Simulation summary

Crystal & Symmetry & Case & Method & Remark & Result \\
\hline
Au2 Ca1 Sn2 Sr1 & P$\bar{3}$m1, trigonal & Ba$_{Sr}$ defect, 1 in 6 & r2SCAN meta-GGA & doubtful & average DOS within approximately ±0.4 eV of the Fermi level 0.369 states/eV per atom \\
Ag1 C4 N3 & Ima2, orthorhombic & - & DD-RSH-CAM & - & computed largest energy gap near the Fermi level 6.257 eV; computed gap between the highest occupied and lowest unoccupied levels 6.257 eV \\
Ti3Ag & P4/nmm & (100) surface, 7.2 Å film & r2SCAN meta-GGA & - & mean nearest-neighbour (NN) spacing 2.779 angstrom; vertical distance between the film's topmost and bottommost nuclei 5.648 angstrom; minimum atomic pair distance r$_{min}$ 2.649 angstrom \\
Cl1 I1 O1 Pb2 & C2/m, monoclinic & S$_{O}$ defect, 1 in 6 & r2SCAN meta-GGA & - & a 6.403 angstrom; lattice constant b 13.62 angstrom; c-axis length 6.694 angstrom; average nearest-neighbor distance at the 4-coordinate dopant site 2.715 angstrom; relative change in volume per atom 4.237 % \\